Simulation summary

* the reaction SiF2CH3* → CH3* + SiF2* on Ir(111): optB88-vdW//rev-vdW-DF2 (remark: the same calculation in rev-vdW-DF2 missed its lab check) reaction barrier measured from the adsorbed reactant 0.52 eV